Cu on Ga's site next to a vacancy of As in zinc-blende GaAs (F-43m) (charge +1) was studied in r2SCAN, where its average Bader charge of 3 As atoms 2.9 Å from the defect center equals -0.60 e, its average Bader charge of 3 Ga atoms 3.7 Å from the defect center equals 0.61 e, its average Bader charge of 6 Ga atoms 4.1 Å from the defect center equals 0.67 e, its average Bader charge of 2 As atoms 4.3 Å from the defect center equals -0.65 e, its average Bader charge of 3 Ga atoms 4.8 Å from the defect center equals 0.66 e and its average Bader charge of 3 As atoms 5.3 Å from the defect center equals -0.66 e.
Si on Ga's site next to a vacancy of As in CuAu-I ordered InGaAs2 (P-4m2) (In and Ga in alternate (001) planes (the real alloy is mostly random), charge 0) was studied in r2SCAN (remark: the vacancy's electrons may be shared out unevenly), where its average Bader charge of 2 As atoms 4.3 Å from the defect center equals -0.69 e, its average Bader charge of 3 In atoms 4.3 Å from the defect center equals 0.70 e, its Bader charge of one Ga atom 5.3 Å from the defect center equals 0.67 e, its Bader charge of one As atom 5.3 Å from the defect center equals -0.69 e and its Bader charge of one Ga atom 6.0 Å from the defect center equals 0.67 e.